Computed values

With WC, we obtain for CdZnSeTe (P3m1) a formation energy from the elements of -0.42 eV atom⁻¹. With DFT-PBEsol, we obtain for BaSrTi$_{2}$O$_{6}$ (Pmm2) a formation energy from the elements of -3.25 eV atom⁻¹. With DFT-PBE, we obtain for Li$_{4}$CaMgSn$_{2}$ (R$\bar{3}$m) a formation energy from the elements of -0.41 eV atom⁻¹. With vdW-DF2, we obtain for WTiO$_{4}$ (Pmmm) a formation energy from the elements of -2.87 eV atom⁻¹. With DFT-PBE, we obtain for TiTaAl$_{4}$ (Imma) (remark: doubtful: it includes the strain energy of another functional's geometry) a formation energy from the elements of -0.33 eV atom⁻¹. With DFT-PBE, we obtain for KYS$_{2}$ (R$\bar{3}$m) a formation energy from the elements of -1.90 eV atom⁻¹. With DFT-PBE, we obtain for Hf3VO8 (P-4m2) a formation energy from the elements of -3.03 eV atom⁻¹. Calculations on NiZnGa$_{2}$ (P$\bar{3}$m1) with PET-OMat-S (machine-learned potential) yield a formation energy from the elements of -0.15 eV atom⁻¹. Calculations on YInAl$_{2}$N$_{4}$ (C2/m) with DFT-r2SCAN yield a formation energy from the elements of -1.06 eV atom⁻¹. Calculations on Ba$_{2}$In$_{2}$O$_{5}$ (Pmm2) with DFT-r2SCAN (remark: doubtful: it includes the strain energy of another functional's geometry) yield a formation energy from the elements of -2.29 eV atom⁻¹. With DFT-PBE, we obtain for Ta2Se5 (Cmmm) a formation energy from the elements of -0.38 eV atom⁻¹. Calculations on InGaAlSb$_{3}$ (P3m1) with PET-OMat-S (machine-learned potential) yield a formation energy from the elements of -0.12 eV atom⁻¹. With MACE-MPA-0 (machine-learned potential), we obtain for Ge$_{2}$InSb$_{3}$Se$_{8}$ (C222) a formation energy from the elements of -0.20 eV atom⁻¹. With r2SCAN+rVV10, we obtain for GeSiCSn (R3m) (remark: doubtful: it includes the strain energy of another functional's geometry) a formation energy from the elements of 0.25 eV atom⁻¹. Calculations on SnGe$_{4}$Pb (P3m1) with PET-OMat-S (machine-learned potential) yield a formation energy from the elements of 0.14 eV atom⁻¹. With DFT-PBEsol, we obtain for Ta$_{2}$MoCo$_{9}$ (R3m) a formation energy from the elements of -0.22 eV atom⁻¹.